Computed values

Pca2_1 HfO2:(La,Al) with 6.25% La and 6.25% Al on the cation sublattice and 3.12% charge-compensating V_O on the O sublattice, 0 GPa, Hf28La2Al2O62 quasirandom supercell, single configuration, single domain, 1-axis on the long axis, 3-axis on the polarization vector as defined from cubic fluorite by HSE (remark: not checked against measurements; the polar phase is strongly distorted) => stress-form piezoelectric constant (e33) -1.66 C/m2, stress-form piezoelectric constant (e31) -1.96 C/m2, stress-form piezoelectric constant (e32) -1.60 C/m2, stress-form piezoelectric constant (e15) -0.25 C/m2, stress-form piezoelectric constant (e24) 0.65 C/m2
wurtzite Al0.75Sc0.25N with Y on 8.33% of the cation sites, stress-free, one quasi-random Al32Sc12Y4N48 cell, single domain by r²SCAN+rVV10 (remark: not checked against measurements) => stress-form piezoelectric constant (e33) 2.38 C/m2, stress-form piezoelectric constant (e31) -0.74 C/m2, stress-form piezoelectric constant (e15) -0.31 C/m2, e31,f -2.11 C/m2
wurtzite Al0.75Sc0.25N alloyed with B at 4.17% of the cation sites, unstressed single-domain crystal, disorder represented by a single Al34Sc12B2N48 quasirandom cell by GGA-PBEsol (remark: not checked against measurements) => stress-form piezoelectric constant (e33) 2.39 C/m2, stress-form piezoelectric constant (e31) -0.72 C/m2, stress-form piezoelectric constant (e15) -0.24 C/m2, e31,f -2.11 C/m2
(Zn, Ge)-codoped w-GaN with Zn on 16.7% and Ge on 16.7% of cation sites, unstressed single-domain crystal, disorder represented by a single Ga32Zn8Ge8N48 quasirandom cell by r²SCAN (remark: not checked against measurements) => stress-form piezoelectric constant (e33) 0.64 C/m2, stress-form piezoelectric constant (e31) -0.38 C/m2, stress-form piezoelectric constant (e15) -0.26 C/m2, e31,f -0.54 C/m2
polar Pca2₁ ZrO2 containing Al on 6.25% of cation sites together with compensating O-site vacancies on 1.56% of O sites, ε_biax = +1%, (001) film, one Zr30Al2O63 SQS, monodomain, axes: 1 long, 3 along P (P = 0 in fluorite) by r²SCAN (remark: not checked against measurements; the polar phase is strongly distorted) => stress-form piezoelectric constant (e33) -1.25 C/m2, stress-form piezoelectric constant (e31) -1.70 C/m2, stress-form piezoelectric constant (e32) -1.70 C/m2, stress-form piezoelectric constant (e15) -0.28 C/m2, stress-form piezoelectric constant (e24) 1.01 C/m2
wurtzite GaN alloyed with Y at 8.33% of the cation sites, (0001)-oriented film at +2% biaxial strain, single Ga44Y4N48 special quasirandom structure, monodomain by r²SCAN+rVV10 (remark: not checked against measurements) => stress-form piezoelectric constant (e33) 1.41 C/m2, stress-form piezoelectric constant (e31) -0.33 C/m2, stress-form piezoelectric constant (e15) -0.20 C/m2, e31,f -0.79 C/m2
(Li, Al)-codoped w-ZnO with Li on 4.17% and Al on 4.17% of cation sites, unstressed single-domain crystal, disorder represented by a single Zn44Li2Al2O48 quasirandom cell by HSE (remark: not checked against measurements) => stress-form piezoelectric constant (e33) 1.14 C/m2, stress-form piezoelectric constant (e31) -0.56 C/m2, stress-form piezoelectric constant (e15) -0.42 C/m2, e31,f -1.09 C/m2
polar Pca2₁ HfO2 containing Y on 6.25% of cation sites together with compensating O-site vacancies on 1.56% of O sites, ε_biax = -2%, (111) film, one Hf30Y2O63 SQS, monodomain, axes: 1 long, 3 along P (P = 0 in fluorite) by LDA (remark: not checked against measurements) => stress-form piezoelectric constant (e33) -1.78 C/m2, stress-form piezoelectric constant (e31) -0.72 C/m2, stress-form piezoelectric constant (e32) -1.42 C/m2, stress-form piezoelectric constant (e15) -0.03 C/m2, stress-form piezoelectric constant (e24) 0.76 C/m2
oxygen-deficient ferroelectric o-phase ZrO2 (Pca2_1), uncompensated, O-site vacancy fraction 3.12%, (111) thin film biaxially strained by +2%, Zr32O62 simulation cell, single-domain state, x_1 along the long axis, x_3 along P measured from fluorite by r²SCAN+rVV10 (remark: not checked against measurements) => stress-form piezoelectric constant (e33) -1.93 C/m2, stress-form piezoelectric constant (e31) -2.20 C/m2, stress-form piezoelectric constant (e32) -2.01 C/m2, stress-form piezoelectric constant (e15) -0.36 C/m2, stress-form piezoelectric constant (e24) 0.73 C/m2
wurtzite Al0.67Sc0.33N alloyed with B at 16.7% of the cation sites, (0001)-oriented film at -1% biaxial strain, single Al24Sc16B8N48 special quasirandom structure, monodomain by r²SCAN (remark: not checked against measurements) => stress-form piezoelectric constant (e33) 2.00 C/m2, stress-form piezoelectric constant (e31) -0.66 C/m2, stress-form piezoelectric constant (e15) -0.25 C/m2, e31,f -1.74 C/m2
wurtzite AlN alloyed with Fe at 16.7% of the cation sites, unstressed single-domain crystal, disorder represented by a single Al40Fe8N48 quasirandom cell by r²SCAN (remark: not checked against measurements; an electronic state is unsure) => stress-form piezoelectric constant (e33) 1.34 C/m2, stress-form piezoelectric constant (e31) -0.53 C/m2, stress-form piezoelectric constant (e15) -0.24 C/m2, e31,f -0.96 C/m2
w-AlN:(Zn,O) with Zn substituting 2.08% of cations and O substituting 2.08% of anions, unstressed single-domain crystal, disorder represented by a single Al47ZnN47O quasirandom cell by LDA (remark: not checked against measurements) => stress-form piezoelectric constant (e33) 1.63 C/m2, stress-form piezoelectric constant (e31) -0.65 C/m2, stress-form piezoelectric constant (e15) -0.36 C/m2, e31,f -1.14 C/m2
Pca2₁ Hf0.5Zr0.5O2 with Sc on 6.25% and Ta on 6.25% of the cation sites, 0 GPa, Hf14Zr14Sc2Ta2O64 quasirandom supercell, single configuration, single domain, 1-axis on the long axis, 3-axis on the polarization vector as defined from cubic fluorite by GGA-PBEsol (remark: not checked against measurements) => stress-form piezoelectric constant (e33) -1.42 C/m2, stress-form piezoelectric constant (e31) -1.69 C/m2, stress-form piezoelectric constant (e32) -1.58 C/m2, stress-form piezoelectric constant (e15) -0.28 C/m2, stress-form piezoelectric constant (e24) 0.72 C/m2
polar orthorhombic (Pca21) HfO2 with Sr on 3.12% of the cation sites and compensating vacancies on 1.56% of the O sites, (111) film at +1% biaxial strain, one quasi-random Hf31SrO63 cell, single domain, axis 1 the long one and 3 along the polarization as counted from fluorite by GGA-PBEsol (remark: not checked against measurements) => stress-form piezoelectric constant (e33) -1.24 C/m2, stress-form piezoelectric constant (e31) -1.72 C/m2, stress-form piezoelectric constant (e32) -1.50 C/m2, stress-form piezoelectric constant (e15) -0.31 C/m2, stress-form piezoelectric constant (e24) 0.58 C/m2
wurtzite AlN alloyed with B at 4.17% of the cation sites, (0001)-oriented film at +3% biaxial strain, single Al46B2N48 special quasirandom structure, monodomain by GGA-PBEsol (remark: not checked against measurements) => stress-form piezoelectric constant (e33) 2.26 C/m2, stress-form piezoelectric constant (e31) -0.48 C/m2, stress-form piezoelectric constant (e15) -0.09 C/m2, e31,f -1.37 C/m2
wurtzite AlN doped with Y (8.33% of all cation sites), with the dopants restricted to alternating c-planes, relaxed lattice, Al44Y4N48 simulation cell, single ferroelectric domain by HSE (remark: not checked against measurements) => stress-form piezoelectric constant (e33) 1.63 C/m2, stress-form piezoelectric constant (e31) -0.63 C/m2, stress-form piezoelectric constant (e15) -0.36 C/m2, e31,f -1.18 C/m2
wurtzite ZnO alloyed with Be at 8.33% of the cation sites, (0001)-oriented film at -1% biaxial strain, single Zn44Be4O48 special quasirandom structure, monodomain by r²SCAN (remark: not checked against measurements) => stress-form piezoelectric constant (e33) 1.09 C/m2, stress-form piezoelectric constant (e31) -0.70 C/m2, stress-form piezoelectric constant (e15) -0.52 C/m2, e31,f -1.21 C/m2
(Ca, Zr)-codoped w-AlN with Ca on 4.17% and Zr on 4.17% of cation sites, unstressed single-domain crystal, disorder represented by a single Al44Ca2Zr2N48 quasirandom cell by r²SCAN+rVV10 (remark: not checked against measurements) => stress-form piezoelectric constant (e33) 1.73 C/m2, stress-form piezoelectric constant (e31) -0.63 C/m2, stress-form piezoelectric constant (e15) -0.33 C/m2, e31,f -1.24 C/m2
(Zn, Hf)-codoped w-AlN with Zn on 8.33% and Hf on 8.33% of cation sites, (0001)-oriented film at -3% biaxial strain, single Al40Zn4Hf4N48 special quasirandom structure, monodomain by r²SCAN+rVV10 (remark: not checked against measurements) => stress-form piezoelectric constant (e33) 1.24 C/m2, stress-form piezoelectric constant (e31) -0.83 C/m2, stress-form piezoelectric constant (e15) -0.55 C/m2, e31,f -1.21 C/m2
wurtzite Al0.83Sc0.17N alloyed with In at 12.5% of the cation sites, unstressed single-domain crystal, disorder represented by a single Al34Sc8In6N48 quasirandom cell by LDA (remark: not checked against measurements) => stress-form piezoelectric constant (e33) 1.91 C/m2, stress-form piezoelectric constant (e31) -0.71 C/m2, stress-form piezoelectric constant (e15) -0.36 C/m2, e31,f -1.60 C/m2
polar o-ZrO2 co-doped with cation-site Ta (12.5%) and anion-site N (6.25%), 0 GPa, Zr28Ta4O60N4 quasirandom supercell, single configuration, single domain, 1-axis on the long axis, 3-axis on the polarization vector as defined from cubic fluorite by GGA-PBEsol (remark: not checked against measurements) => stress-form piezoelectric constant (e33) -1.34 C/m2, stress-form piezoelectric constant (e31) -1.80 C/m2, stress-form piezoelectric constant (e32) -1.79 C/m2, stress-form piezoelectric constant (e15) -0.36 C/m2, stress-form piezoelectric constant (e24) 0.84 C/m2
polar o-HfO2 co-doped with cation-site Al (12.5%) and anion-site F (6.25%), 0 GPa, Hf28Al4O60F4 quasirandom supercell, single configuration, single domain, 1-axis on the long axis, 3-axis on the polarization vector as defined from cubic fluorite by GGA-PBEsol (remark: not checked against measurements; a more distorted form of the stress-free polar phase is lower) => stress-form piezoelectric constant (e33) -1.53 C/m2, stress-form piezoelectric constant (e31) -2.93 C/m2, stress-form piezoelectric constant (e32) -1.84 C/m2, stress-form piezoelectric constant (e15) -0.55 C/m2, stress-form piezoelectric constant (e24) 0.49 C/m2
w-AlN with Mg at 18.8% of the metal sites and charge-balancing vacancies at 6.25% of the N sites, unstressed single-domain crystal, disorder represented by a single Al39Mg9N45 quasirandom cell by r²SCAN+rVV10 (remark: not checked against measurements) => stress-form piezoelectric constant (e33) 1.93 C/m2, stress-form piezoelectric constant (e31) -0.57 C/m2, stress-form piezoelectric constant (e15) -0.31 C/m2, e31,f -1.37 C/m2
Pca2_1 ZrO2:(Y,Ti) with 6.25% Y and 3.12% Ti on the cation sublattice and 1.56% charge-compensating V_O on the O sublattice, 0 GPa, Zr29Y2TiO63 quasirandom supercell, single configuration, single domain, 1-axis on the long axis, 3-axis on the polarization vector as defined from cubic fluorite by r²SCAN+rVV10 (remark: not checked against measurements; functionals disagree widely) => stress-form piezoelectric constant (e33) -1.46 C/m2